Computed values

hawleyite (cadmium(II) sulfide), +2% uniaxial strain along [110] / PET-OMAD-S (machine-learned potential) / energy relative to the unstrained cell: 1.443 meV/atom / uniaxial stress, positive in tension: 0.941 GPa
BaSrCa2O2Te2 in P3m1, +3.6% biaxial strain in the (0001) plane / DFT (PBEsol) / energy relative to the unstrained cell: 11.28 meV/atom / mean in-plane stress, positive in tension: 1.662 GPa
ordered Ga0.25Al0.75N in #215, +1.5% biaxial strain in the (001) plane / vdW-DF2 / energy relative to the unstrained cell: 4.123 meV/atom / mean in-plane stress, positive in tension: 3.913 GPa
chalcopyrite zinc tin diphosphide, +2.4% biaxial strain in the (100) plane, other dimensions held / DFT (PBEsol) / energy relative to the unstrained cell: 12.44 meV/atom / mean in-plane stress, positive in tension: 3.536 GPa